First-principles data

[r²SCAN+U] NaNiZr₂F₁₁ (C2/m, #12) (remark: has imaginary modes): largest imaginary phonon frequency = -71 cm-1, frequency of the highest phonon mode = 675 cm-1, frequency of the uppermost LO branch as q → 0 = 675 cm-1
[r2SCAN] L10 TiRh (remark: has imaginary modes): largest imaginary phonon frequency = -127 cm-1, frequency of the highest phonon mode = 322 cm-1
[r²SCAN+rVV10] Bi₂Te₃ (dibismuth tritelluride) (Fmm2, #42) (remark: has imaginary modes): largest imaginary phonon frequency = -10 cm-1, frequency of the highest phonon mode = 147 cm-1
[r2SCAN] SrAgGaF₆ (P3̄1c, #163) (remark: has imaginary modes): largest imaginary phonon frequency = -51 cm-1, frequency of the highest phonon mode = 540 cm-1, frequency of the uppermost LO branch as q → 0 = 540 cm-1
[r2SCAN] SrWON₂ (Pmc2₁, #26) (remark: has imaginary modes): largest imaginary phonon frequency = -242 cm-1, frequency of the highest phonon mode = 1056 cm-1, frequency of the uppermost LO branch as q → 0 = 1056 cm-1
[r²SCAN+U] CsFeCl3·2H2O (Pcca) (remark: has imaginary modes): largest imaginary phonon frequency = -101 cm-1, frequency of the highest phonon mode = 3563 cm-1, frequency of the uppermost LO branch as q → 0 = 3563 cm-1
[r²SCAN+U] Ag₂MnF₆ (P4₂/mnm, #136) (remark: has imaginary modes): largest imaginary phonon frequency = -27 cm-1, frequency of the highest phonon mode = 622 cm-1
[r2SCAN] AgZrGe2O7 (C2) (remark: has imaginary modes): largest imaginary phonon frequency = -27 cm-1, frequency of the highest phonon mode = 933 cm-1, frequency of the uppermost LO branch as q → 0 = 931 cm-1